Within transition-state theory on rev-vdW-DF2//r²SCAN+rVV10, the reaction thiophene → C4H3S* + H* (by C-H scission) on clean Ru(0001) (1.01 nm² supercell, gas pressure 10 Pa) (remark: this method missed its lab check on sticking probabilities; assumes that the H is carried off; with estimated vibrations) is found to have a lg(r$_{net}$ / s⁻¹) per site, competing pathways excluded, T = 150 °C of 4.3, a lg(r$_{net}$ / s⁻¹) per site, competing pathways excluded, T = 250 °C of 4.4, a lg(r$_{net}$ / s⁻¹) per site, competing pathways excluded, T = 350 °C of 4.4 and a lg(r$_{net}$ / s⁻¹) per site, competing pathways excluded, T = 450 °C of 4.3. Within transition-state theory on r²SCAN+rVV10, the reaction O-[C5H13O2Si]* + HfI4 → O-HfI3* + [C5H13O2Si]I at a full inhibitor layer of trimethoxy(propyl)silane (bound by Si(nPr)(OMe)3 + H* → SiC5H13O2* + CH4O; 2.8 per nm²), less one molecule per cell, on amorphous SiO$_2$ with 4.1 OH/nm² (1.45 nm² supercell, gas pressure 10 Pa) (remark: not checked against measurements; one patch of a glass that a learned potential made; the slab has a lower form; with estimated vibrations) is found to have a lg(r$_{net}$ / s⁻¹) per site, competing pathways excluded, T = 150 °C of -13.7, a lg(r$_{net}$ / s⁻¹) per site, competing pathways excluded, T = 250 °C of -9.1 and a lg(r$_{net}$ / s⁻¹) per site, competing pathways excluded, T = 350 °C of -7.7.